Calculated properties

crystal; symmetry; system; functional; remark; result
Ba4CaMg3; Pmmm; -; r2SCAN meta-GGA; -; net magnetic moment μ 0.00 μ_B/atom
BaIr(PO4)2; #12; -; r2SCAN meta-GGA; -; absolute value of the spin moment μ_S at the Ir site (SOC included) 0.10 μ_B
orthorhombic SrZrO3; #62; point defect Sr_{i}, in the growth that favours it most; r2SCAN with HSE06 band edges; further charges may be stable; formation energy with the Fermi level at midgap 1.44 eV
Rb2NaNiF6; #139; -; r2SCAN+U; -; "m_h (∥ ab) 13 mₑ; hole effective mass along the c axis 5.2 mₑ"
La2Co3Ru; #8; -; r2SCAN with spin–orbit coupling; -; "m_orb(Ru) for M ∥ [0.33 0 1] 0.029 μ_B; Ru orbital moment for magnetization along the b axis 0.020 μ_B"
Nb3V8Au; P3m1; 197Au Mössbauer spectrum; r2SCAN meta-GGA; -; "ΔE_Q(Au) 0.29 mm/s; V_zz(Au) 2.78 ×10²¹ V/m²; (V_xx − V_yy)/V_zz at the Au site 0.00"
CoAuS2; #194; positive charge carriers (holes); HSE06 with spin–orbit coupling; -; S at carrier concentration 1e+21 cm⁻³ and T = 600 K 66 μV/K
V4Mn3Rh; P4/mmm; -; r2SCAN with spin–orbit coupling; -; "magnetocrystalline anisotropy constant 0.11 MJ/m³; anisotropy energy E_ani 0.011 meV per magnetic atom"